Compound  Space group  Case  experiment  Theory  Remark  net magnetization [μB/atom]
CaCo$_{2}$O$_{6}$  P-31m, #162  -  -  HSE12s  -  0.4
F$_{6}$NaOs  R-3, #148  -  -  r2SCAN+SOC  -  0.4
Ca2CoPt3  R-3m  -  -  DFT (r2SCAN)  not the ground state  0.3
GeNi$_{8}$Sn  C2/m, #12  on the lattice of Pd8SnGe  -  DFT-PBEsol  -  0.2
Bi$_{2}$CuO$_{6}$Ru  R3, #146  at 4 GPa  -  DFT (r2SCAN)  not the ground state  0.3
CoFe$_{2}$Ir$_{6}$  P-31m, #162  +1.5% biaxial strain in the (0001) plane  -  DFT (r2SCAN)  -  0.9
YRuO3  Pnma  -  -  DFT (r2SCAN)  -  0.2
C$_{4}$CrNb$_{3}$  Pm-3m, #221  -  -  hybrid DFT (HSE06)  -  0.3
CoPt8  I4/mmm  -  -  WC  -  0.4
CuSiSO2  Pmc21  at 2 GPa  -  PBEsol+D3  doubtful: the run may have ended in a false, metastable or unconverged electronic or spin state  0.0
MnAlPb  I4mm  -  -  hybrid DFT (HSE06)  doubtful: it relaxed to a cell whose proportions differ from the given one's by over 8%  1.4
DyLuO$_{4}$  Cm, #8  -  -  HSE12s  -  0.8
GaOSc$_{2}$Ti  P4/mmm, #123  -  -  LDA+U+SOC  -  0.2
CuLiNi$_{4}$  P2/m, #10  -  -  hybrid DFT (HSE06)  -  0.5
rhombohedral LaFeO3  R-3c  +1.2% biaxial strain in the (0001) plane  unstrained LaFeO3 (orthorhombic perovskite, Pnma): saturation moment per atom 0.0088 μB (single crystal, in a saturating field, weak ferromagnetic moment of canted antiferromagnet, bulk)  DFT-PBEsol  -  0.6
GdSnC  P4/nmm  on the lattice of GdSnO  -  PBEsol+SOC  -  2.2